DFT results

orthorhombic MnIn2SbO8 (Cmmm) by r²SCAN+U → mean atoms-in-molecules (AIM) charge on Mn 2.07 e, mean atoms-in-molecules (AIM) charge on In 2.04 e, mean atoms-in-molecules (AIM) charge on Sb 3.06 e, mean atoms-in-molecules (AIM) charge on O -1.15 e
monoclinic TlNbOCl4 (C2) by r²SCAN+rVV10 → mean atoms-in-molecules (AIM) charge on Tl 0.79 e, mean atoms-in-molecules (AIM) charge on Nb 2.59 e, mean atoms-in-molecules (AIM) charge on O -1.04 e, mean atoms-in-molecules (AIM) charge on Cl -0.58 e
Ca2Ni3Ge2 (Pmma) by r2SCAN → mean atoms-in-molecules (AIM) charge on Ca 1.36 e, mean atoms-in-molecules (AIM) charge on Ni -0.40 e, mean atoms-in-molecules (AIM) charge on Ge -0.76 e
monoclinic Ba2LaRuO6 (C2/m) by r2SCAN → mean atoms-in-molecules (AIM) charge on Ba 1.58 e, mean atoms-in-molecules (AIM) charge on La 2.07 e, mean atoms-in-molecules (AIM) charge on Ru 2.15 e, mean atoms-in-molecules (AIM) charge on O -1.23 e
MgIrB (P6222) by r2SCAN → mean atoms-in-molecules (AIM) charge on Mg 1.63 e, mean atoms-in-molecules (AIM) charge on Ir -1.41 e, mean atoms-in-molecules (AIM) charge on B -0.22 e
trigonal Mn4Zn2CN (P-3m1) by r2SCAN → mean atoms-in-molecules (AIM) charge on Mn 0.86 e, mean atoms-in-molecules (AIM) charge on Zn -0.24 e, mean atoms-in-molecules (AIM) charge on C -1.40 e, mean atoms-in-molecules (AIM) charge on N -1.56 e
tetragonal BaIr2GaGe (P4/nmm) by r2SCAN → mean atoms-in-molecules (AIM) charge on Ba 1.25 e, mean atoms-in-molecules (AIM) charge on Ir -1.02 e, mean atoms-in-molecules (AIM) charge on Ga 0.53 e, mean atoms-in-molecules (AIM) charge on Ge 0.25 e
orthorhombic Sc2Pd3Si4 (Cmce) by r2SCAN → mean atoms-in-molecules (AIM) charge on Sc 1.55 e, mean atoms-in-molecules (AIM) charge on Pd -1.02 e, mean atoms-in-molecules (AIM) charge on Si -0.01 e
orthorhombic Cu2ZrF8 (I222) by r²SCAN+U → mean atoms-in-molecules (AIM) charge on Cu 1.46 e, mean atoms-in-molecules (AIM) charge on Zr 2.91 e, mean atoms-in-molecules (AIM) charge on F -0.73 e
orthorhombic Sr2Ni5Zn5 (Pmmm) by r2SCAN → mean atoms-in-molecules (AIM) charge on Sr 1.31 e, mean atoms-in-molecules (AIM) charge on Ni -0.43 e, mean atoms-in-molecules (AIM) charge on Zn -0.10 e
Pa3TeI7 (P3m1) by r²SCAN+rVV10 → mean atoms-in-molecules (AIM) charge on Pa 1.73 e, mean atoms-in-molecules (AIM) charge on Te -0.97 e, mean atoms-in-molecules (AIM) charge on I -0.60 e
monoclinic Cu3V(PO4)4 (Pm) by r2SCAN → mean atoms-in-molecules (AIM) charge on Cu 1.43 e, mean atoms-in-molecules (AIM) charge on V 2.37 e, mean atoms-in-molecules (AIM) charge on P 3.86 e, mean atoms-in-molecules (AIM) charge on O -1.38 e